Calculations on Sn2HfBa3O9 (P-3m1, #164) with vdW-DF-cx yield an electron effective mass of 0.27 electron masses.
With PBEsol, we obtain for AgRuSr2Si2 (P-4m2, #115) an elastic constant C33 of 19.07 GPa, an elastic constant C44 of 30.18 GPa, a Drude plasma energy (mean over directions) of 3.059 eV, a Drude plasma energy (in the basal plane) of 3.097 eV, a Drude plasma energy (along c) of 2.980 eV and a resistivity times mean free path, ρλ (mean over directions) of 22.40 10⁻¹⁶ Ω m².
Calculations on Al4PAsSb2 (R3m, #160) with PBEsol yield a calculated smallest direct gap of 0.480 eV.
Calculations on Ag2GeTe2S (Cmc21, #36) with PBEsol yield a shear modulus (Hill average) of 13.67 GPa, a Young's modulus (Hill average) of 37.63 GPa, a highest zone-centre vibration of the computed cell of 305.6 cm⁻¹, an energy of mixing from Ag2GeS3 and Ag2GeTe3 in the Cmc21 structure of 24.95 meV/atom, a Poisson's ratio (Hill average) of 0.377 and a longitudinal speed of sound in a polycrystal of 3.418 km/s.
With PBEsol, we obtain for YAu4In (Cmmm) a calculated band gap of 0.00 eV.
Calculations on Ti2MgSrO6 (Fm-3m, #225) with LDA+U (remark: doubtful: the cell and its end members may not have kept one structure) yield an energy of mixing from SrTiO3 and MgTiO3 in the Pm-3m structure of 5.106 meV/atom.
Calculations on Cd4S3Se (Pmm2, #25) with PET-MAD-S 1.6 (machine-learned potential) (remark: without LO-TO splitting) yield a highest zone-center phonon of 290 cm⁻¹.
Calculations on YAsO2F2 (P-4m2, #115) with r2SCAN yield a hole mass (harmonic mean over directions) of 1.065 m_e and a median energy of the optical transitions of 6.520 eV.
Calculations on Sc4SbTe4 (C2/m, #12) with r2SCAN yield a lowest optical phonon at the zone centre (negative if imaginary) of 63.78 cm⁻¹.
With MACE-MPA-0 (machine-learned potential), we obtain for TiTaCr4 (F-43m) a longitudinal speed of sound in a polycrystal of 5.587 km/s, a transverse speed of sound in a polycrystal of 2.628 km/s and an elastic Debye temperature of 367.5 K.
With PBEsol, we obtain for Cd6Se5Te (P3m1, #156) (remark: without LO-TO splitting) a highest zone-center phonon of 194 cm⁻¹.
Calculations on Al2Ga3TlAs6 (P3m1, #156) with GFN1-xTB (tight binding) yield an elastic constant C44 of 15.76 GPa, a Poisson's ratio (Hill average) of 0.315, a longitudinal speed of sound in a polycrystal of 3.991 km/s, a transverse speed of sound in a polycrystal of 2.074 km/s and an elastic Debye temperature of 237.0 K.